I-substituted PtSi(011) (Si-terminated, one Si → I, site depth 3.1 Å), crystal axes b, a, c in order of increasing length by BEEF-vdW on rescaled rev-vdW-DF2 geometries (remark: the same calculation in rev-vdW-DF2 missed its lab check on pure metals) -> formation energy of substitutional I on the Si site relative to HI(g) − 1/2 H2(g) and Si(s) 3.71 eV, solute segregation energy (zero at the corresponding site 5.1 Å deep, negative where this site is more stable) 0.08 eV